gas-phase dissociation YCl3(NCMe)⁻ (rearranged) → YCl3⁻ + MeCN, NCMe: acetonitrile / ωB97M-V//ωB97X-D3(BJ) (remark: not checked against measurements) / dissociation energy at 0 K 1.34 eV
gas-phase dissociation Nb(iPr)Cl4⁺ → NbCl4 + iPr⁺ / ωB97M-V//ωB97X-D3(BJ) (remark: not checked against measurements) / dissociation energy at 0 K 0.13 eV
gas-phase dissociation Mo(C2Me2)(CO)5⁺ → Mo(CO)5 + MeC≡CMe⁺, C2Me2: 2-butyne / ωB97M-V//ωB97X-D3(BJ) (remark: not checked against measurements) / dissociation energy at 0 K 3.38 eV
gas-phase dissociation Co(MeCp)(chd)⁺ → Co(chd) + MeCp⁺, chd: 1,3-cyclohexadiene / ωB97M-V//ωB97X-D3(BJ) (remark: not checked against measurements; the double hybrid and the other functionals disagree; a ground state's spin is unsure) / dissociation energy at 0 K 6.02 eV